Simulation summary

Task: estimate the DFT (PBEsol) result for La$_{4}$Mg$_{3}$Ge (P4/mmm, #123) (under biaxial strain of +1% in the (110) plane).
Answer: density of states within about 0.2 eV of the Fermi level 0.965 states/eV per atom, energy relative to the unstrained cell 1.569 meV/atom and mean in-plane stress, positive in tension 0.883 GPa

Q: What does DFT (PBEsol) give for GaScGd (I4/mmm, #139) (fixed GdScSi cell)?
A: The density of states within about 0.2 eV of the Fermi level is 1.019 states/eV per atom, the spin polarisation near the Fermi level is 17.65 % and the largest spin moment on one atom is 6.914 μB.

Task: estimate the revTPSS result for CoTi3Cu4 (P4mm).
Answer: density of states within about 0.2 eV of the Fermi level 1.020 states/eV per atom

Task: estimate the DFT-LDA result for Zr$_{2}$Hf$_{2}$C$_{3}$O (R$\bar{3}$m, #166) (at a pressure of 15 GPa).
Answer: density of states within about 0.2 eV of the Fermi level 0.293 states/eV per atom

Q: What does WC give for Ni$_{4}$Co$_{3}$Hf$_{2}$ (C2/m, #12) (under biaxial strain of -2.4% in the (010) plane)?
A: The density of states within about 0.2 eV of the Fermi level is 0.942 states/eV per atom, the spin polarisation near the Fermi level is -26.84 % and the largest spin moment on one atom is 1.025 μB.

Q: What does TM give for Co3Pd5 (P4/mmm) (-3% biaxial strain in the (001) plane)?
A: The density of states within about 0.2 eV of the Fermi level is 0.793 states/eV per atom, the spin polarisation near the Fermi level is -57.14 % and the largest spin moment on one atom is 2.016 μB.

Task: estimate the DFT (PBEsol) result for GaAlCu$_{2}$Y (I4mm, #107) (at a pressure of 20 GPa).
Answer: density of states within about 0.2 eV of the Fermi level 0.490 states/eV per atom

Task: estimate the hybrid DFT (HSE06) result for Al$_{5}$CuPtAg (P4mm, #99) (uniaxial [001] strain of -1.5%).
Answer: density of states within about 0.2 eV of the Fermi level 0.239 states/eV per atom

Q: What does DFT-LDA give for CuCaAs (P$\bar{6}$m2, #187)?
A: The density of states within about 0.2 eV of the Fermi level is 0.280 states/eV per atom, the mean Fermi velocity is 4.216 10⁵ m/s, the shear modulus (Hill average) is 46.34 GPa, the Young's modulus (Hill average) is 115.9 GPa, the elastic constant C11 is 179.4 GPa and the elastic constant C12 is 69.88 GPa.

Q: What does SOGGA give for GaIn$_{2}$Mg$_{3}$Ba$_{3}$ (P$\bar{6}$2m, #189) (remark: doubtful)?
A: The density of states within about 0.2 eV of the Fermi level is 0.859 states/eV per atom.

Task: estimate the PBEsol+D3(BJ) result for BaAuSn (P-6m2).
Answer: density of states within about 0.2 eV of the Fermi level 0.482 states/eV per atom and mean Fermi velocity 5.018 10⁵ m/s

Task: estimate the BLYP result for PbZr$_{2}$P (P6$_{3}$/mmc, #194) (under biaxial strain of -0.5% in the (10$\bar{1}$0) plane) (remark: doubtful: the average over energy may be far from the value at the Fermi level itself, and can even change the other way).
Answer: density of states within about 0.2 eV of the Fermi level 0.760 states/eV per atom

Task: estimate the MS2 result for RhSn (Pm-3m).
Answer: density of states within about 0.2 eV of the Fermi level 0.758 states/eV per atom, mean Fermi velocity 4.796 10⁵ m/s and energy relative to the P213 structure 144.6 meV/atom

Q: What does DFT-LDA give for Mg2Fe3Ga (R-3m)?
A: The density of states within about 0.2 eV of the Fermi level is 0.979 states/eV per atom, the spin polarisation near the Fermi level is -43.11 % and the largest spin moment on one atom is 2.060 μB.

Q: What does DFT-LDA give for Ir$_{2}$SrB$_{2}$ (Fddd, #70) (under biaxial strain of +1.5% in the (001) plane)?
A: The density of states within about 0.2 eV of the Fermi level is 0.195 states/eV per atom.

Task: estimate the DFT (r2SCAN) result for GeSi$_{8}$C (R3m, #160) (uniaxial [11$\bar{2}$0] strain of -1.5%).
Answer: density of states within about 0.2 eV of the Fermi level 0.045 states/eV per atom, energy relative to the unstrained cell 2.063 meV/atom and uniaxial stress, positive in tension -2.408 GPa

Task: estimate the DFT (PBEsol) result for Ni$_{4}$RhTa (F$\bar{4}$3m, #216) (under biaxial strain of -1% in the (111) plane).
Answer: density of states within about 0.2 eV of the Fermi level 1.097 states/eV per atom, energy relative to the unstrained cell 3.507 meV/atom and mean in-plane stress, positive in tension -4.913 GPa

Q: What does DFT (r2SCAN) give for γ-Cu3Sn (Fm-3m) (at 8 GPa)?
A: The density of states within about 0.2 eV of the Fermi level is 0.193 states/eV per atom and the mean Fermi velocity is 13.29 10⁵ m/s.

Task: estimate the DFT (PBEsol) result for CuNiCo$_{4}$ (P$\bar{6}$, #174).
Answer: density of states within about 0.2 eV of the Fermi level 0.989 states/eV per atom, spin polarisation near the Fermi level -68.62 %, largest spin moment on one atom 1.654 μB, magnetocrystalline anisotropy (positive for an easy axis) 0.050 meV/atom, magnetocrystalline anisotropy per volume (positive for an easy axis) 0.768 MJ/m³ and orbital moment of the most magnetic element 0.067 μB

Task: estimate the BEEF-vdW result for Ni$_{4}$Ta (R$\bar{3}$m, #166).
Answer: density of states within about 0.2 eV of the Fermi level 1.568 states/eV per atom, spin polarisation near the Fermi level -53.52 % and largest spin moment on one atom 0.629 μB

Task: estimate the HSEsol+SOC result for Cd$_{2}$Au$_{3}$PdCa$_{2}$ (P3m1, #156).
Answer: density of states within about 0.2 eV of the Fermi level 0.381 states/eV per atom

Q: What does DFT (PBEsol) give for In$_{4}$LiY$_{5}$ (P4/mmm, #123) (at a pressure of 4 GPa)?
A: The density of states within about 0.2 eV of the Fermi level is 0.645 states/eV per atom.

Q: What does hybrid DFT (HSE06) give for Nb$_{2}$Ta$_{6}$Sc (P$\bar{3}$m1, #164) (remark: doubtful)?
A: The density of states within about 0.2 eV of the Fermi level is 0.797 states/eV per atom.

Task: estimate the hybrid DFT (HSE06) result for CrVCaB$_{6}$ (Imm2, #44) (under biaxial strain of -1.6% in the (001) plane).
Answer: density of states within about 0.2 eV of the Fermi level 0.282 states/eV per atom, energy relative to the unstrained cell 7.015 meV/atom and mean in-plane stress, positive in tension -7.809 GPa

Q: What does DFT (PBEsol) give for Ta2Au (I4/mmm)?
A: The density of states within about 0.2 eV of the Fermi level is 0.593 states/eV per atom and the mean Fermi velocity is 5.693 10⁵ m/s.

Q: What does DFT-LDA give for HfZrTiSe6 (Cm)?
A: The density of states within about 0.2 eV of the Fermi level is 0.139 states/eV per atom.

Q: What does DFT (r2SCAN) give for ordered Sc$_{2}$Cd$_{0.5}$Zn$_{0.5}$Cu (R$\bar{3}$m, #166) (under biaxial strain of -0.75% in the (0001) plane)?
A: The density of states within about 0.2 eV of the Fermi level is 0.711 states/eV per atom, the energy relative to the unstrained cell is 1.176 meV/atom and the mean in-plane stress, positive in tension is -1.399 GPa.

Q: What does AM05+SOC give for fcc Mo?
A: The density of states within about 0.2 eV of the Fermi level is 1.290 states/eV per atom and the mean Fermi velocity is 5.253 10⁵ m/s.

Task: estimate the WC result for AlNiCo$_{2}$ (Fm$\bar{3}$m, #225).
Answer: density of states within about 0.2 eV of the Fermi level 0.969 states/eV per atom, mean Fermi velocity 2.157 10⁵ m/s, spin polarisation near the Fermi level -50.94 % and largest spin moment on one atom 0.969 μB

Q: What does DFT (r2SCAN) give for AuPtO$_{2}$ (P2/m, #10)?
A: The density of states within about 0.2 eV of the Fermi level is 0.339 states/eV per atom.

Q: What does hybrid DFT (HSE06) give for HfKTe$_{2}$ (R3m, #160)?
A: The density of states within about 0.2 eV of the Fermi level is 0.439 states/eV per atom and the mean Fermi velocity is 5.281 10⁵ m/s.

Task: estimate the HSEsol result for PdTi$_{6}$Se$_{2}$ (P$\bar{6}$2m, #189).
Answer: density of states within about 0.2 eV of the Fermi level 0.324 states/eV per atom